Calculated properties

[r2SCAN] orthorhombic perovskite CuO3Se: isochoric specific heat at 298 K = 0.503 J/(g K)
[r2SCAN] KBaB5O9 (space group P21/c): isochoric specific heat at 298 K = 0.598 J/(g K)
[r2SCAN+rVV10] Ag2HgI2S (space group No. 36): isochoric specific heat at 298 K = 0.206 J/(g K)
[r2SCAN+U] NiTa2Te2O10 (space group P-1): isochoric specific heat at 298 K = 0.340 J/(g K)
[r2SCAN] CaN2Si (space group No. 61): isochoric specific heat at 298 K = 0.687 J/(g K)
[r2SCAN+rVV10] C3H4N4 (space group No. 2): isochoric specific heat at 298 K = 1.06 J/(g K)
[r2SCAN] Ag4O4Si (space group No. 86): isochoric specific heat at 298 K = 0.338 J/(g K)
[r2SCAN+U] CoFeNiO4 (space group No. 74): isochoric specific heat at 298 K = 0.539 J/(g K)